DFT results

[transition-state theory on HSE06-D3(BJ)//r²SCAN+rVV10] methylated amorphous SiO2 with 2.8 Si-CH3/nm² and 1.4 OH/nm² (model of SiOCH), reaction C4H12NSi* + H2O → C4H13NOSi + H* at a full inhibitor layer of bis(dimethylamino)dimethylsilane (bound by SiMe2(NMe2)2 + H* → SiC4H12N* + C2H7N; 0.7 per nm²), 1.45 nm² slab cell, gas phase at 10 Pa (remark: r2SCAN+rVV10 missed its lab check on layers' densities and losses; one patch of a glass that a learned potential made; the slab may have a lower form): Arrhenius parameter Ea for the rate constant from the adsorbed state at 250 °C = 1.65 eV, lg(k/s⁻¹) for the reaction starting from the adsorbed state, 250 °C = -6.1, log10 of the rate constant of the reverse reaction in s⁻¹ at 250 °C = -3.6, Arrhenius activation energy of the gaseous product's desorption step, 250 °C = 0.82 eV, log10 of the desorption rate constant of the gaseous product in s⁻¹ at 250 °C = 10.3, base-10 logarithm of the reactive sticking coefficient, 250 °C = -18.8